In7P3As4 [Imm2], neutral H interstitial, 28-atom cell by DFT (PBEsol) → calculated gap between filled and empty levels 0.000 eV
MnS6Te2 [C2/m], neutral missing tellurium atom, 27-atom host supercell by HSE06 hybrid DFT → calculated gap between filled and empty levels 0.000 eV, net spin moment of the cell 9 μB, largest spin moment on one atom 3.629 μB
NaO6RuSr2 [P21/c], neutral sodium-on-ruthenium antisite, 40-atom host supercell by B3LYP → calculated gap between filled and empty levels 0.099 eV, net spin moment of the cell 3 μB, largest spin moment on one atom 0.761 μB
Pd12PtSn3 [P4/mmm], neutral missing palladium atom (site 1 of 5), 32-atom host supercell by HSE06 hybrid DFT → calculated gap between filled and empty levels 0.050 eV
Se8Sn2TiZr [P3m1], lead on the tin site (site 2 of 2), 1/6 substitution by rVV10 → calculated gap between filled and empty levels 0.000 eV
Al3As4In5Sb4 [R3m], selenium on the antimony site (site 4 of 4), 1/12 substitution by HSE06 hybrid DFT → calculated gap between filled and empty levels 0.000 eV
SnGe5Si2 [Pm], neutral Ge-on-Sn antisite, 32-atom cell by B1WC → calculated gap between filled and empty levels 0.171 eV
Fr2NaAsBr6 [Fm-3m], neutral Na vacancy, 40-atom cell by HSE06 hybrid DFT → calculated gap between filled and empty levels 0.000 eV
In2P2Ra [P63/mmc], neutral interstitial indium, 30-atom host supercell by r2SCAN meta-GGA → calculated gap between filled and empty levels 0.000 eV
kesterite-type Cu2GeTe4Zn by PBE0-1/3+SOC → calculated gap between filled and empty levels 1.640 eV
CoIn2O4 [Fd-3m] by PBEsol0 → calculated gap between filled and empty levels 2.710 eV, largest spin moment on one atom 2.651 μB
Si9Sn [I-4], neutral interstitial tin, 30-atom host supercell by HSE06 hybrid DFT → calculated gap between filled and empty levels 0.000 eV
Cd5ZnTe6 [R3], Sb substituting for Te (site 3 of 4), 1 in 12 by HSE06 hybrid DFT → calculated gap between filled and empty levels 0.000 eV
AlN6Sc4Y [Pm], hafnium on the scandium site (site 4 of 4), 1/16 substitution by HSE06 hybrid DFT → calculated gap between filled and empty levels 0.000 eV
GeOSr3 [Imma] by DFT (PBEsol) → calculated gap between filled and empty levels 0.106 eV
Al6BGaN8 [F-43m], neutral interstitial lithium, 32-atom host supercell by HSE06 hybrid DFT → calculated gap between filled and empty levels 0.000 eV
AlGaIn5P7 [R3m], neutral missing phosphorus atom (site 7 of 7), 42-atom host supercell by AK13 → calculated gap between filled and empty levels 0.000 eV
SnSi6 [Cm] by BLYP → calculated gap between filled and empty levels 0.048 eV
Ag3AsO4 [P-1], Se substituting for O (2-fold site), 1 in 16 by DFT-LDA → calculated gap between filled and empty levels 0.123 eV
AlBiCd2O6 [R3] by r2SCAN0 → calculated gap between filled and empty levels 3.181 eV
1T-S2Ti [P-3m1], vanadium on the titanium site, 1/9 substitution by r2SCAN+D3(BJ)-ATM → calculated gap between filled and empty levels 0.000 eV
ZrO2 [Pca21], Fe substituting for Zr, 1 in 8 by DFT (PBEsol) → calculated gap between filled and empty levels 0.710 eV
LaO6OsRa2 [Fm-3m], neutral missing radium atom, 30-atom host supercell by HISS (remark: not the ground state) → calculated gap between filled and empty levels 0.675 eV, net spin moment of the cell 7 μB, largest spin moment on one atom 1.761 μB
BiCO3, neutral missing carbon atom in a sheet, 40-atom host supercell by HISS → calculated gap between filled and empty levels 0.086 eV, net spin moment of the cell 4 μB, largest spin moment on one atom 0.806 μB